Task: estimate the r²SCAN+rVV10 result for a self-localized hole in Cd2HgTe2Se in Cmc21, #36 (remark: no self-trapped carrier was found).
Answer: EST 0.00 eV

Task: estimate the r²SCAN+rVV10 with HSE06 band edges result for a tin antisite on the sulfur site in α-stannous sulfide (remark: further charges may be stable).
Answer: no. of unpaired e⁻ (charge +4) 0.00, no. of unpaired e⁻ (charge +1) 1, no. of unpaired e⁻ (charge 0) 0.00, no. of unpaired e⁻ (charge -1) 1 and no. of unpaired e⁻ (charge -2) 0.00

Task: estimate the r²SCAN result for a (110)-oriented MoW3 surface in P4/mmm, #123 (terminated by half a plane of WMo over 2 W).
Answer: E_surf 3.9 J m-2

Task: estimate the r²SCAN result for a disordered solid solution of Ce0.375Zr0.625O2 in P42/nmc, #137.
Answer: average volume per atom 12 Å³ per atom

Task: estimate the r²SCAN result for a (103)-oriented SrBa2O3 surface in Immm, #71 (terminated by O over Ba2SrO).
Answer: E_surf 0.5 J m-2

Task: estimate the r²SCAN result for a random alloy of Y5Ge1.5Sn1.5 in P63/mcm.
Answer: alloy formation energy relative to the end members 16.0 meV/atom, regular-solution coefficient of the mixing energy 0.171 eV per shared site, net magnetic spin moment μ_spin 0.05 μB per atom, crystallographic density Dx 5.64 g/cc and excess volume relative to Vegard's law 0.2 %

Q: What does r²SCAN+rVV10 with HSE06 band edges give for nitrogen at the selenium position in TaCuRb2Se4 in Fddd, #70 (remark: further charges may be stable)?
A: The no. of unpaired e⁻ (charge 0) is 1 and the no. of unpaired e⁻ (charge -1) is 0.00.

Q: What does r²SCAN on a learned potential's paths give for oxygen vacancy diffusion in cubic strontium titanium trioxide (ion charge: -2, path: the easiest)?
A: The migration energy is 0.49 eV.

Task: estimate the r²SCAN result for a disordered solid solution of Zr2Si0.5Ni0.5 in I4/mcm, #140.
Answer: E_form -0.5 eV/atom

Task: estimate the r²SCAN with HSE06 band edges result for Mg on Cu's site in AgCu2PS4 in I-42m (in the growth that favours it most) (remark: further charges may be stable).
Answer: formation energy at the VBM for charge state +1 -0.08 eV and formation energy at the VBM for charge state -1 3.89 eV

Q: What does r²SCAN with HSE06 band edges give for tellurium at the arsenic position in Rh2Ti2SbAs in Pm, #6 (Wyckoff site 1b, x = 0.62, y = 0.5, z = 0.37, growth conditions minimizing the defect formation energy)?
A: The formation energy with the Fermi level at midgap is 0.01 eV.

Task: estimate the HSE06 result for a (20-1)-oriented N-diniobium pentoxide surface in C2/m, #12 (terminated by O (out of NbO) over Nb (out of NbO2), 2 O (out of NbO2), Nb (out of NbO) and 2 O, from the bulk band edges).
Answer: IP 6.9 eV
Experimentally, Nb2O5 (phase not stated) has an ionisation energy of 7.79 eV.

Task: estimate the HSE06 result for Pd migration by the interstitial mechanism in SiC (3C, charge +1, unpaired electrons: 1) (remark: this method missed its lab check).
Answer: three-dimensional diffusion barrier 1.52 eV

Q: What does r²SCAN+rVV10 give for a (100)-oriented C12H12BN8Tl surface in P-1, #2 (terminated by Tl over H, from the bulk band edges)?
A: The IP is 5.8 eV.

Task: estimate the r²SCAN result for a neutral vacancy on the calcium sublattice in CaHfO3 (calcium hafnium oxide) in R-3, #148 (in the calcium-rich limit).
Answer: E_f 10.3 eV

Q: What does HSE06 give for a vacancy on the strontium sublattice in rock-salt strontium monosulfide?
A: The (2-/2+) transition level above the valence band is 0.84 eV and the (2-/2+) transition level below the conduction band is 2.60 eV.